At the PBEsol+U+V level, Mg<sub>3</sub>NiO<sub>4</sub> (Pm-3m) (element: Ni) shows a mean U by linear response of 7.56 eV, a mean V to the ligands by linear response of 0.83 eV and a d share of the valence-band top by PBEsol+U+V of 7 %. At the PBEsol+U+V level, Li<sub>3</sub>Co<sub>2</sub>Fe<sub>2</sub>O<sub>8</sub> (C2/m) (element: Fe) shows a mean U by linear response of 6.73 eV, a mean V to the ligands by linear response of 0.94 eV and a d share of the valence-band top by PBEsol+U+V of 16 %. According to PBEsol+U+V, Cu<sub>2</sub>ZnO<sub>4</sub> (Fd-3m) (element: Cu) has a mean U by linear response of 8.57 eV, a mean V to the ligands by linear response of 1.01 eV and a d share of the valence-band top by PBEsol+U+V of 10 %. According to PBEsol+U+V, Ra<sub>2</sub>MnCl<sub>6</sub> (R-3) (element: Mn) has a mean U by linear response of 4.84 eV, a mean V to the ligands by linear response of 0.05 eV and a d share of the valence-band top by PBEsol+U+V of 21 %. At the PBEsol+U+V level, Mn<sub>2</sub>GeO<sub>4</sub> (I-42d) (element: Mn) shows a mean U by linear response of 6.72 eV, a mean V to the ligands by linear response of 1.15 eV and a d share of the valence-band top by PBEsol+U+V of 22 %.